Calculations on Cl substituting for Co at the Σ5 (310)[001] symmetric tilt grain boundary in fluorite CoSi2 (substituting for Co 2.0 Å from the boundary plane, one solute atom per 0.89 nm²) with r2SCAN (remark: not checked against measurements) yield an E_seg vs. substitutional solute in bulk CoSi2 (E_seg < 0: segregation favored) of -0.29 eV. Calculations on copper substituted for silicon at the coincidence interface between silicon-terminated CoSi2(111) and nitrogen-terminated WC-structured TaN(0001) (substituting for Si 2.3 Å from the interface plane, one solute atom per 0.86 nm², matched at 7:12 surface cells, rotated by 10.9°, TaN strained by -2.2% and -2.2%) with r2SCAN (remark: not checked against measurements; an idealized interface, with no sites tried inside the TaN; a lower structure may exist; the clean interface may be only metastable) yield an E_seg vs. substitutional solute in bulk CoSi2 (E_seg < 0: segregation favored) of -0.44 eV. Calculations on Cl substituting for Co at the coincidence interface of Si-terminated CoSi2(111) with bcc Ta(110) (substituting for Co 0.3 Å from the interface plane, one solute atom per 1.22 nm², matched at 5:8 surface cells, rotated by 24.7°, Ta strained by 0.5% and -1.5%) with r2SCAN (remark: not checked against measurements; an idealized interface, with no sites tried inside the Ta; the solute relaxes over 1 Å off that site) yield an E_seg vs. substitutional solute in bulk CoSi2 (E_seg < 0: segregation favored) of 0.36 eV. Calculations on Mn substituting for Co at the coincidence interface of Si-terminated CoSi2(111) with N-terminated wurtzite AlN(000-1) (substituting for Co 1.1 Å from the interface plane, one solute atom per 1.10 nm², matched at 9:13 surface cells, rotated by 13.9°, AlN strained by 0.7% and 0.7%) with r2SCAN (remark: not checked against measurements; an idealized interface, with no sites tried inside the AlN) yield an E_seg vs. substitutional solute in bulk CoSi2 (E_seg < 0: segregation favored) of -0.95 eV. Calculations on an atom of chlorine in place of silicon at the coincidence boundary between (0001)-oriented ruthenium and the Si-terminated (111) face of CoSi2 (one solute atom per 0.86 nm², matched at 7:13 surface cells, rotated by 5.2°, Ru strained by 2% and 2%) with RPBE (remark: not checked against measurements; an idealized interface, with no sites tried inside the Ru) yield an impurity segregation energy at the most favourable site with respect to a substitutional lattice site in bulk CoSi2 (negative = exothermic) of -0.19 eV. With r2SCAN+rVV10, we obtain for Ru substituting for Co at the coincidence interface of Si-terminated CoSi2(111) with two sheets of graphene (one solute atom per 1.10 nm², matched at 3:7 surface cells, rotated by 10.9°, graphene strained by 0.1% and 0.1%) (remark: not checked against measurements; an idealized interface, with no sites tried inside the graphene) an impurity segregation energy at the most favourable site with respect to a substitutional lattice site in bulk CoSi2 (negative = exothermic) of -0.50 eV.